Calculated properties

* Cs2TaBr2Cl2I2 in Fmmm, #69: DFT (r2SCAN) mean distance from Br to its nearest neighbour 2.593 Å